According to PBEsol on r2SCAN geometries, vacancy-mediated Mg diffusion in Ta2AlC in P63/mmc (on Al's site, paired with a vacancy of Al) (remark: not checked against measurements; activation energies built on it missed their lab check) has an activation energy for migration within the (001) plane of 0.82 eV and a maximum saddle-point energy of the dopant-moving jumps, with the lowest dopant–vacancy pair as zero of 0.82 eV.

According to PBEsol ΔSCF on r2SCAN+rVV10 geometries, a C atom (in C4H12HfN2; bonded to 3 H and N; one of 4 alike) of the adsorbed product of the step O-H* + O-Hf(NMe2)3* → (O)2Hf(NMe2)2* + HNMe2 (earlier: Hf(NMe2)4 binds at O-H and loses NMe2 as HNMe2) on amorphous InGaZnO4 with 6.9 OH groups/nm² (coverage 0.86 per nm²) (remark: its lab check passed, but had no case like this; one small patch, and a learned potential made the glass; the surface is metastable, as it has a lower form; the product may have lower forms) has a C 1s core ionization energy (relative to the vacuum level of the surface with no adsorbate, calibrated using one experimental peak) of 289.99 eV.

At the r²SCAN level, GeTe (germanium telluride) in R3m (polar rhombohedral structure, in compression along [0001], other stresses relaxed) shows an elastic strain energy per atom under a compressive strain of 0.8% of 0.1 meV/atom, an elastic strain energy per atom under a compressive strain of 2% of 0.8 meV/atom, an elastic strain energy per atom under a compressive strain of 4% of 4.0 meV/atom and an elastic strain energy per atom under a compressive strain of 6% of 9.9 meV/atom.

At the r²SCAN level, interstitial P in zinc-blende indium phosphide (net spin 1 μB at charge 0 and 0 μB at charge -1) (remark: one charge would lose its carrier to a band; such energies were too low in their lab check) shows an E_abs for electron photoemission to the conduction band from q = -1 (vertical) of 0.27 eV and an E_em for hole capture at q = -1 (vertical, if radiative) of 0.76 eV.